We ran PBEsol on Zn2Sn2S3Se (No. 156) and found that its E_f is -0.46 eV atom⁻¹.
When Ga2YN3 (No. 164) is calculated with r²SCAN, the E_f is -0.63 eV atom⁻¹.